formula, symmetry, case, method, result
ZnMnSi2As4, No. 82, "double counting: following, kelvin: 600", "PBEsol+DMFT at 600 K, paramagnetic", "Eg (DMFT, paramagnetic) 1.1 eV; max. long-lived local moment mz (DMFT, PM phase) 4.7 μB; maximum DMFT instantaneous local moment √⟨m_z²⟩ 4.72 μB"
VMn2O4, No. 74, "double counting: following, kelvin: 600", "PBEsol+DMFT at 600 K, paramagnetic", "Eg (DMFT, paramagnetic) 1.0 eV; max. long-lived local moment mz (DMFT, PM phase) 4.8 μB; maximum DMFT instantaneous local moment √⟨m_z²⟩ 4.83 μB"
AlFeO2, No. 166, "double counting: following, kelvin: 600", "PBEsol+DMFT at 600 K, paramagnetic", "Eg (DMFT, paramagnetic) 0.7 eV; max. long-lived local moment mz (DMFT, PM phase) 3.0 μB; maximum DMFT instantaneous local moment √⟨m_z²⟩ 3.11 μB"
Li2CoSiO4 (lithium cobalt orthosilicate), No. 121, "double counting: following, kelvin: 600", "PBEsol+DMFT at 600 K, paramagnetic", "Eg (DMFT, paramagnetic) 5.5 eV; max. long-lived local moment mz (DMFT, PM phase) 2.9 μB; maximum DMFT instantaneous local moment √⟨m_z²⟩ 2.89 μB"
VMn2Se3, No. 160, "double counting: following, kelvin: 600", "PBEsol+DMFT at 600 K, paramagnetic", "Eg (DMFT, paramagnetic) 1.2 eV; max. long-lived local moment mz (DMFT, PM phase) 4.8 μB; maximum DMFT instantaneous local moment √⟨m_z²⟩ 4.81 μB"
FePS3 (iron thiophosphate), No. 2, "double counting: following, kelvin: 600", "PBEsol+DMFT at 600 K, paramagnetic", "Eg (DMFT, paramagnetic) 1.2 eV; max. long-lived local moment mz (DMFT, PM phase) 3.8 μB; maximum DMFT instantaneous local moment √⟨m_z²⟩ 3.80 μB"
Ac2NiTcO6, P4/mbm, "double counting: following, kelvin: 600", "PBEsol+DMFT at 600 K, paramagnetic", "Eg (DMFT, paramagnetic) 1.1 eV; max. long-lived local moment mz (DMFT, PM phase) 2.6 μB; maximum DMFT instantaneous local moment √⟨m_z²⟩ 2.84 μB"
Ca2MnO3, C2/m, "double counting: following, kelvin: 600", "PBEsol+DMFT at 600 K, paramagnetic", "Eg (DMFT, paramagnetic) 4.8 eV; max. long-lived local moment mz (DMFT, PM phase) 4.9 μB; maximum DMFT instantaneous local moment √⟨m_z²⟩ 4.88 μB"
CrMnMgSe3, No. 8, "double counting: following, kelvin: 600", "PBEsol+DMFT at 600 K, paramagnetic", "Eg (DMFT, paramagnetic) 0.0 eV; max. long-lived local moment mz (DMFT, PM phase) 4.8 μB; maximum DMFT instantaneous local moment √⟨m_z²⟩ 4.80 μB"
K3CrF6, Fm-3m, "double counting: following, kelvin: 600", "PBEsol+DMFT at 600 K, paramagnetic", "Eg (DMFT, paramagnetic) 3.9 eV; max. long-lived local moment mz (DMFT, PM phase) 2.9 μB; maximum DMFT instantaneous local moment √⟨m_z²⟩ 3.01 μB"
CrSr2O4, No. 139, "double counting: following, kelvin: 600", "PBEsol+DMFT at 600 K, paramagnetic", "Eg (DMFT, paramagnetic) 0.0 eV; DMFT quasiparticle mass enhancement m*/mb 4.7; γ_DMFT per f.u. 148.2 mJ/(mol K²); max. long-lived local moment mz (DMFT, PM phase) 1.9 μB; maximum DMFT instantaneous local moment √⟨m_z²⟩ 2.32 μB"
Ni2SiO4, Fd-3m, "double counting: following, kelvin: 600", "PBEsol+DMFT at 600 K, paramagnetic", "Eg (DMFT, paramagnetic) 5.9 eV; max. long-lived local moment mz (DMFT, PM phase) 1.9 μB; maximum DMFT instantaneous local moment √⟨m_z²⟩ 1.91 μB"
HfFe3Sr4O12, No. 148, "double counting: following, kelvin: 600", "PBEsol+DMFT at 600 K, paramagnetic", "Eg (DMFT, paramagnetic) 0.3 eV; max. long-lived local moment mz (DMFT, PM phase) 3.8 μB; maximum DMFT instantaneous local moment √⟨m_z²⟩ 3.93 μB"
TiFe3Ba4O12, No. 204, "double counting: following, kelvin: 600", "PBEsol+DMFT at 600 K, paramagnetic", "Eg (DMFT, paramagnetic) 0.5 eV; max. long-lived local moment mz (DMFT, PM phase) 3.8 μB; maximum DMFT instantaneous local moment √⟨m_z²⟩ 3.97 μB"
VMnCsSe3, No. 63, "double counting: following, kelvin: 600", "PBEsol+DMFT at 600 K, paramagnetic", "Eg (DMFT, paramagnetic) 0.0 eV; max. long-lived local moment mz (DMFT, PM phase) 4.4 μB; maximum DMFT instantaneous local moment √⟨m_z²⟩ 4.48 μB"
Mn3YLa2O9, No. 62, "double counting: following, kelvin: 600", "PBEsol+DMFT at 600 K, paramagnetic", "Eg (DMFT, paramagnetic) 1.0 eV; max. long-lived local moment mz (DMFT, PM phase) 3.9 μB; maximum DMFT instantaneous local moment √⟨m_z²⟩ 3.98 μB"
CrCa2SbO6, No. 146, "double counting: following, kelvin: 600", "PBEsol+DMFT at 600 K, paramagnetic", "Eg (DMFT, paramagnetic) 2.9 eV; max. long-lived local moment mz (DMFT, PM phase) 2.9 μB; maximum DMFT instantaneous local moment √⟨m_z²⟩ 3.07 μB"
CrLi2O3, No. 15, "double counting: following, kelvin: 600", "PBEsol+DMFT at 600 K, paramagnetic", "Eg (DMFT, paramagnetic) 1.1 eV; max. long-lived local moment mz (DMFT, PM phase) 1.9 μB; maximum DMFT instantaneous local moment √⟨m_z²⟩ 2.31 μB"
MnSiF6 (manganese hexafluorosilicate), No. 148, "double counting: following, kelvin: 600", "PBEsol+DMFT at 600 K, paramagnetic", "Eg (DMFT, paramagnetic) 7.5 eV; max. long-lived local moment mz (DMFT, PM phase) 4.9 μB; maximum DMFT instantaneous local moment √⟨m_z²⟩ 4.94 μB"
FeCu2I4, No. 121, "double counting: following, kelvin: 600", "PBEsol+DMFT at 600 K, paramagnetic", "Eg (DMFT, paramagnetic) 1.8 eV; max. long-lived local moment mz (DMFT, PM phase) 3.9 μB; maximum DMFT instantaneous local moment √⟨m_z²⟩ 3.90 μB"
GaNiLi2O4, No. 2, "double counting: following, kelvin: 600", "PBEsol+DMFT at 600 K, paramagnetic", "Eg (DMFT, paramagnetic) 0.3 eV; max. long-lived local moment mz (DMFT, PM phase) 1.0 μB; maximum DMFT instantaneous local moment √⟨m_z²⟩ 1.35 μB"
VBr4 (vanadium(IV) bromide), No. 65, "double counting: following, kelvin: 600", "PBEsol+DMFT at 600 K, paramagnetic", "Eg (DMFT, paramagnetic) 0.0 eV; DMFT quasiparticle mass enhancement m*/mb 3.4; γ_DMFT per f.u. 60.8 mJ/(mol K²); max. long-lived local moment mz (DMFT, PM phase) 1.2 μB; maximum DMFT instantaneous local moment √⟨m_z²⟩ 1.85 μB"
ThFeS3, No. 63, "double counting: following, kelvin: 600", "PBEsol+DMFT at 600 K, paramagnetic", "Eg (DMFT, paramagnetic) 1.1 eV; max. long-lived local moment mz (DMFT, PM phase) 3.7 μB; maximum DMFT instantaneous local moment √⟨m_z²⟩ 3.80 μB"
Co2SiO4, I-42d, "double counting: following, kelvin: 600", "PBEsol+DMFT at 600 K, paramagnetic", "Eg (DMFT, paramagnetic) 4.2 eV; max. long-lived local moment mz (DMFT, PM phase) 2.9 μB; maximum DMFT instantaneous local moment √⟨m_z²⟩ 2.90 μB"